{"compound": "YC3N5", "space_group": "P21/c", "method": "DFT (r2SCAN)", "volume [A^3/atom]": 10.0}